First-principles data

rev-vdW-DF2 predicts that Al-terminated Al₃Ti(110) with O at the transition state for inward diffusion (weakest-bound atom of a 10.0 atoms/nm² O adlayer (7 per supercell), between its preferred adsorption site and its preferred subsurface site in the top 2.15 Å, others still adsorbed) (remark: the layer reconstructs the surface, and other reconstructions may be lower) has a height of O above the clean surface's top atoms of 0.48 Å, a distance from O to the nearest Al of 1.83 Å, a distance from O to the nearest other O of the layer of 2.48 Å and a Bader charge of O of -1.68 e.